DFT results

HSE06 hybrid DFT run on IrSr2Ge [Amm2, no. 38], (110) facet, 9.5 Å film finished: work function = 2.91 eV
HSE06 hybrid DFT run on LiSbS [P2_1/m, no. 11], (010) facet, 19.6 Å film (remark: doubtful) finished: work function = 4.34 eV
DFT (PBEsol) run on Pd2Pt2Ca2P3 [I-4m2, no. 119], (100) facet, 6.1 Å film finished: work function = 4.20 eV
r2SCAN meta-GGA run on Ti7HfN4 [Imm2, no. 44], (010) facet, 6.9 Å film finished: work function = 3.59 eV
DFT (PBEsol) run on ZnCuNiRh [F-43m, no. 216], (110) facet, 6.1 Å film finished: work function = 4.98 eV
r2SCAN+rVV10 run on Bi2Ti [I4/mcm, no. 140], (101) facet, 8.9 Å film finished: work function = 4.09 eV
HSE06 hybrid DFT run on NiCa2 [Pnma, no. 62], (010) facet, 5.9 Å film finished: work function = 2.82 eV
HSE06 hybrid DFT run on awaruite (FeNi3), (311) facet, 4.2 Å film (remark: doubtful: the run may have ended in a false, metastable or unconverged electronic or spin state) finished: work function = 4.37 eV
r2SCAN+SOC run on In4SbTe3 [I4/mmm, no. 139], (100) facet, 12.3 Å film finished: work function = 4.48 eV
HSE06 hybrid DFT run on Sn5Se5S [C2/m, no. 12], (100) facet, 12.2 Å film finished: work function = 5.30 eV
r2SCAN meta-GGA run on Cs3Te2Se2 [P-1, no. 2], (110) facet, 13.1 Å film finished: work function = 3.63 eV
DFT-LDA run on Ca3Ag2Zn [P4/mmm], (101) surface, 3.4 Å film finished: work function = 2.29 eV
HISS run on AlGa2Zr [I-4m2, no. 119], (100) facet, 5.8 Å film finished: work function = 4.02 eV
r2SCAN meta-GGA run on ZnRhRuTi, thin (110)-oriented layer, about 9 Å thick, with Ag for the outermost Rh finished: work function = 4.75 eV
HSE06 hybrid DFT run on Pt5Cu2Ga [Pbam], (100) surface, 13.4 Å film finished: work function = 4.86 eV
r2SCAN meta-GGA run on HfPt7 [I4/mmm], (100) surface, 7.9 Å film finished: work function = 5.14 eV
HSEsol run on TiZrSe2Te2, two-dimensional crystal (remark: doubtful) finished: work function = 5.23 eV
v2-sregTM run on IrCeGe3 [I4mm, no. 107], (100) facet, 4.4 Å film (remark: doubtful) finished: work function = 4.50 eV
DFT (PBEsol) run on CuY2As2 [P6_3/mmc, no. 194], (11-20) facet, 4.1 Å film finished: work function = 3.73 eV
DFT (PBEsol) run on Ag3Au2, thin (0001)-oriented layer, about 12 Å thick ({111} on the underlying cubic axes) finished: work function = 4.71 eV
HSE06 hybrid DFT run on Zn4Ir2Ca [I4/mmm, no. 139], (101) facet, 12.3 Å film finished: work function = 4.75 eV
optB88-vdW run on AuRh2Y4 [R-3m, no. 166], (10-11) facet, 8.2 Å film finished: work function = 1.95 eV
r2SCAN+D3(BJ)-ATM run on Al4Cu3Ag2Ti [Cm, no. 8], (010) facet, 4.1 Å film finished: work function = 4.43 eV
r2SCAN meta-GGA run on Al5Ni2TaTi2 [P4/mbm, no. 127], (101) facet, 7.1 Å film finished: work function = 4.06 eV